Simulation summary

## BaMgAu2 (R-3m)
PET-OMat-S (machine-learned potential) results
formation energy: -0.68 eV/atom

## CoNiAgIr (Pmm2)
r2SCAN+rVV10 results
formation energy: 0.33 eV/atom

## HfSnO4 (I41/amd)
WC results
remark: doubtful: it includes the strain energy of another functional's geometry
formation energy: -2.40 eV/atom

## HgRhF6 (R-3)
HSE results
formation energy: -1.61 eV/atom

## Mg2Zr2Cd (I4/mmm)
GGA-PBEsol results
formation energy: -0.04 eV/atom

## TiIrCoGe (I-4m2)
RPA@r2SCAN results
formation energy: -0.55 eV/atom

## ZnGa3Y4 (Imm2)
vdW-DF2 results
remark: doubtful: it includes the strain energy of another functional's geometry
formation energy: -0.21 eV/atom

## Hf2InS (R3m)
HSE results
remark: doubtful: it includes the strain energy of another functional's geometry
formation energy: -0.81 eV/atom